HSE06 gives NaMo2O2(PO4)(P2O7) (P-1) a calculated energy band gap of 3.26 eV.
r²SCAN predicts that cubic CdLiK$_{2}$F$_{6}$ (Fm$\bar{3}$m) has a nearest-neighbour Li–F distance of 2.00 Å, a nearest-neighbour Cd–F distance of 2.12 Å and a nearest-neighbour K–F distance of 2.91 Å.
r²SCAN+U predicts that cubic FeCaSrBaO$_{6}$ (F$\bar{4}$3m) has a calculated energy band gap of 0.00 eV.
r²SCAN gives tetragonal PtIr$_{4}$Ti$_{5}$ (P4/mmm) a N_3d(E$_{F}$) of Ti in states/(eV·Ti atom) of 1.12, a N_5d(E$_{F}$) of Ir in states/(eV·Ir atom) of 0.35 and a N_5d(E$_{F}$) of Pt in states/(eV·Pt atom) of 0.22.
r²SCAN+U gives orthorhombic Cu$_{2}$LiO$_{2}$ (Pnma) an electric field gradient V$_{zz}$ at Li of 0.127 ×10²¹ V/m², a lithium electric field gradient (EFG) asymmetry parameter of 0.28, an absolute value of the nuclear quadrupole coupling constant of lithium of 0.123 MHz and a maximum lithium nuclear quadrupole resonance (NQR) frequency of 0.062 MHz.
r²SCAN predicts that tetragonal Pt$_{12}$ZrSc$_{3}$ (P4/mmm) has a mean Bader atomic volume of scandium of 9.1 Å3, a mean Bader atomic volume of zirconium of 11.3 Å3 and a mean Bader atomic volume of platinum of 17.9 Å3.
r²SCAN predicts that tetragonal Zn$_{2}$Rh$_{5}$Nb (I4/mmm) has a N_4d(E$_{F}$) of Nb in states/(eV·Nb atom) of 0.54, a N_4d(E$_{F}$) of Rh in states/(eV·Rh atom) of 0.61 and a N_3d(E$_{F}$) of Zn in states/(eV·Zn atom) of 0.017.
r²SCAN predicts that La2Ir3PtSn4 (P-4m2) has a density of states at the Fermi level of 0.55 per eV per atom.